Relaxed structures from a DFT study of the gas-phase protolysis Ru(NH2)2F3 + NH3 → Ru(NH2)3F2 + HF

They can include metastable forms and fragments. Learned potentials proposed many of the starting structures.

A free molecule (3 F, 4 H, 2 N and 1 Ru atoms, doublet), relaxed in ωB97X-D3(BJ):
10
pbc="F F F"
Ru 0.156 -0.436 0.331
F 0.943 -1.156 -1.256
F -0.717 0.522 1.736
F 0.655 -1.823 1.385
N -1.415 -0.415 -0.552
H -1.452 -0.699 -1.523
H -2.211 0.068 -0.153
N 1.2 1.015 0.097
H 1.041 1.846 0.653
H 1.8 1.078 -0.717

A free molecule (2 F, 6 H, 3 N and 1 Ru atoms, doublet), relaxed in ωB97X-D3(BJ):
12
pbc="F F F"
Ru 0.01 -0.005 -0.015
F 1.001 1.624 0.14
F -1.022 -1.611 -0.137
N -1.004 0.743 -1.35
H -1.786 0.243 -1.748
H -0.87 1.707 -1.623
N 1.547 -0.93 -0.433
H 2.444 -0.468 -0.436
H 1.529 -1.931 -0.561
N -0.508 0.17 1.726
H -1.129 -0.503 2.156
H -0.213 0.962 2.281

The reactants' complex (3 F, 7 H, 3 N and 1 Ru atoms, doublet), relaxed in ωB97X-D3(BJ):
14
pbc="F F F"
Ru 0.364 -0.196 -0.11
F 1.371 -0.587 1.442
F -0.581 -1.867 -0.039
F 1.187 1.524 -0.332
N -1.033 0.443 -1.149
H -1.082 1.42 -1.401
H -1.878 -0.1 -1.266
N 1.565 -0.922 -1.261
H 1.563 -1.914 -1.465
H 2.361 -0.389 -1.592
N -0.838 0.569 1.584
H -1.004 1.567 1.522
H -1.723 0.079 1.664
H -0.272 0.372 2.405
